Si2ZrGeO8 (I-42m)
functional: r2SCAN
density: 4.798 g cm⁻³
average nearest-neighbour interatomic distance: 1.747 Å
unit-cell edge length a: 4.484 Å
c-axis lattice parameter: 11.98 Å
mean distance d_avg of the 4 nearest atoms from the Si site: 1.727 Å

CaAl₂Sb (#123)
functional: r2SCAN
remark: doubtful
mean Fermi velocity ⟨vF⟩: 7.606 10⁵ m/s

Mg₆Pt₂Ag (#164)
functional: HSE06
E_form: -0.53 eV/atom

C₁₄H₁₄Cl₂N₂OZn (#2)
functional: evGW0@r2SCAN
calculated minimum vertical band gap: 4.313 eV

MnPt₂Al (#65), (010) plane strained biaxially by +3%, remaining dimensions unchanged
functional: rVV10
remark: not the ground state
electronic DOS in a window of about ±0.2 eV centered on the Fermi energy: 0.474 states/eV per atom
mean Fermi velocity ⟨vF⟩: 4.628 10⁵ m/s
spin polarization ratio near the Fermi energy: -0.39 %
maximum atom-resolved spin moment: 3.916 μB
μ_orb of the most magnetic element: 0.051 μB
strain energy per atom: 27.68 meV atom⁻¹

K₂TiN₂ (#164)
functional: LDA
K0: 41 GPa

Ga₄NPSb₂ (#160)
functional: r2SCAN
electronic DOS in a window of about ±0.2 eV centered on the Fermi energy: 0.124 states/eV per atom

V₅RuSi₂ (#115)
functional: PBEsol
K0: 231 GPa

CrSCl (chromium sulfide chloride) (#59)
functional: LDA
cell volume per atom: 18.5 Å³/atom

Co₂PdFe₉ (#123)
functional: vdW-DF2
calculated E_gap: 0.00 eV

KSc₂NbO₆ (#146)
functional: r2SCAN
optical transition energy (median): 8.067 eV

YCuZnIn₂ (#107)
functional: HSE06
electronic DOS in a window of about ±0.2 eV centered on the Fermi energy: 0.347 states/eV per atom

Ca₃LaSe₄ (#65), in the unit cell of Sr₃LaSe₄
functional: MS-B86bl
calculated E_gap: 0.00 eV

CsRb₂Ag₃As₂ (#166), (0001) plane strained biaxially by -1.5%
functional: HSE06
unit-cell edge length a: 6.234 Å
c-axis lattice parameter: 22.25 Å
density: 5.170 g cm⁻³
average nearest-neighbour interatomic distance: 2.979 Å
minimum first-shell coordination distance d_min of As: 2.552 Å
largest As–ligand distance in the first coordination shell: 2.552 Å

La2FeCdO6 (R-3)
functional: r2SCAN
calculated E_gap: 0.00 eV

Sc₄PtAg₃ (#123)
functional: AM05
remark: doubtful: it includes the strain energy of another functional's geometry
E_form: -0.52 eV/atom

Sr₄RhAg₃ (#166)
functional: r2SCAN+rVV10
E_form: -0.19 eV/atom

Pb₂Sn₂HgS₅ (#8), (001) plane strained biaxially by +0.5%
functional: r2SCAN
cell volume per atom: 26.0 Å³/atom

C₁₈H₄Cl₄As₄S₄ (#2)
functional: LDA
calculated E_gap: 0.80 eV

Hg2SSe (P3m1)
functional: PET-MAD-S 1.6 (machine-learned potential)
wavenumber of the lowest-lying optical phonon at the Brillouin zone centre (negative if imaginary): 24.05 cm⁻¹

CaMgYTaO₆ (#216)
functional: rMS-RPBEl
calculated minimum vertical band gap: 3.485 eV

Hf₅RhIr₄ (#123), in the unit cell of Hf₅RhCo₄
functional: PBEsol
electronic DOS in a window of about ±0.2 eV centered on the Fermi energy: 0.985 states/eV per atom

Mn₁₂Si₅ (#155)
functional: PET-OMat-S (machine-learned potential)
wavenumber of the lowest-lying optical phonon at the Brillouin zone centre (negative if imaginary): 60.05 cm⁻¹

AgPS (Pnma), +1.5% shear strain between [010] and [100]
functional: TM
strain energy per atom: -0.126 meV atom⁻¹
shearing stress: -0.115 GPa

Co₃Pt (#139)
functional: PBEsol
electronic DOS in a window of about ±0.2 eV centered on the Fermi energy: 1.139 states/eV per atom
spin polarization ratio near the Fermi energy: -69.34 %
maximum atom-resolved spin moment: 1.742 μB
μ_orb of the most magnetic element: 0.070 μB

Cs₂NaMnClF₅ (#107)
functional: optB88-vdW
maximum atom-resolved spin moment: 3.570 μB

C₂H₇N₃O₂ (#2), under an applied pressure of 1 GPa
functional: LDA
electron band mass: 2.87 m₀

Ba₂Ag₄CuGe₃ (#115), (001) plane strained biaxially by +1.5%
functional: PBEsol
cell volume per atom: 22.2 Å³/atom

ZrTa₆C₇ (#12)
functional: SCAN
calculated E_gap: 0.00 eV

Pb₂CuInO₃S (#129)
functional: M06-SX
calculated E_gap: 1.34 eV

BaCaPb4 (Pnma), +1.5% biaxial strain in the (010) plane
functional: r2SCAN
cell volume per atom: 34.6 Å³/atom

TaNb₂Mo₈ (#12), (001) plane strained biaxially by +2%
functional: r2SCAN
cell volume per atom: 16.5 Å³/atom